We ran GGA-PBE on trigonal HfWSi in No. 156 and found that its density of states within about 0.2 eV of the Fermi level is 0.492 states/eV per atom and its mean Fermi velocity is 3.254 10⁵ m/s.
We ran DFT-LDA on trigonal CaSn₂Sb₂ in No. 164 (on the lattice of CaZn2Sb2) and found that its density of states within about 0.2 eV of the Fermi level is 0.463 states/eV per atom.
We ran PW91 on tetragonal LaRu₂Si₂ in No. 139 and found that its density of states within about 0.2 eV of the Fermi level is 0.444 states/eV per atom.
When LiGa in Fd-3m (-3% biaxial strain in the (001) plane, other dimensions held) is calculated with GGA-PBE (remark: doubtful), the density of states within about 0.2 eV of the Fermi level is 0.135 states/eV per atom.
When TiMoN in R3m is calculated with PW91, the density of states within about 0.2 eV of the Fermi level is 0.547 states/eV per atom and the mean Fermi velocity is 3.750 10⁵ m/s.
We ran GGA-PBE on cubic Nb₃Ga in No. 223 (on the lattice of Mo3Ga) and found that its density of states within about 0.2 eV of the Fermi level is 1.227 states/eV per atom.
When HfZr2N3 in I4/mmm is calculated with GGA-PBEsol, the density of states within about 0.2 eV of the Fermi level is 0.306 states/eV per atom, the shear modulus (Hill average) is 164.9 GPa, the Young's modulus (Hill average) is 412.6 GPa, the elastic constant C11 is 487.4 GPa, the elastic constant C12 is 229.7 GPa and the elastic constant C13 is 111.5 GPa.
We ran r²SCAN on AuCuIn in F-43m and found that its density of states within about 0.2 eV of the Fermi level is 0.378 states/eV per atom, its mean Fermi velocity is 11.42 10⁵ m/s, its Drude plasma energy (mean over directions) is 8.408 eV and its resistivity times mean free path, ρλ (mean over directions) is 8.418 10⁻¹⁶ Ω m².
When cubic CoCuGa₂ in No. 225 (on the lattice of CoCuAl2) is calculated with GGA-PBEsol, the density of states within about 0.2 eV of the Fermi level is 0.511 states/eV per atom, the mean Fermi velocity is 5.781 10⁵ m/s, the largest spin moment on one atom is 0.000 μB, the Drude plasma energy (mean over directions) is 6.381 eV and the resistivity times mean free path, ρλ (mean over directions) is 7.598 10⁻¹⁶ Ω m².
When tetragonal TiTaNbC₃ in No. 107 is calculated with MS2, the density of states within about 0.2 eV of the Fermi level is 0.310 states/eV per atom.
We ran GGA-PBEsol on PdAuGaSb in P3m1 (on the lattice of PdAuSnSb) and found that its density of states within about 0.2 eV of the Fermi level is 0.466 states/eV per atom, its mean Fermi velocity is 6.829 10⁵ m/s, its Drude plasma energy (mean over directions) is 5.632 eV, its Drude plasma energy (in the basal plane) is 5.954 eV, its Drude plasma energy (along c) is 4.924 eV and its resistivity times mean free path, ρλ (mean over directions) is 12.22 10⁻¹⁶ Ω m².
We ran BLYP on Ti3Sb in P63/mmc and found that its density of states within about 0.2 eV of the Fermi level is 1.427 states/eV per atom.
When hexagonal CuAl in No. 194 (on the lattice of AgAl) is calculated with r²SCAN, the density of states within about 0.2 eV of the Fermi level is 0.350 states/eV per atom, the mean Fermi velocity is 7.835 10⁵ m/s, the elastic constant C11 is 46.71 GPa, the elastic constant C12 is 50.33 GPa, the elastic constant C13 is 13.62 GPa and the elastic constant C33 is 89.35 GPa.
We ran vdW-DF2 on cubic Mo₃Ag in No. 221 and found that its density of states within about 0.2 eV of the Fermi level is 0.705 states/eV per atom and its mean Fermi velocity is 5.785 10⁵ m/s.
When hexagonal NbMoAlC in No. 187 is calculated with GGA-PBE, the density of states within about 0.2 eV of the Fermi level is 0.439 states/eV per atom.
When rock salt scandium arsenide in No. 225 is calculated with r²SCAN, the density of states within about 0.2 eV of the Fermi level is 0.108 states/eV per atom, the Drude plasma energy (mean over directions) is 2.591 eV and the resistivity times mean free path, ρλ (mean over directions) is 52.54 10⁻¹⁶ Ω m².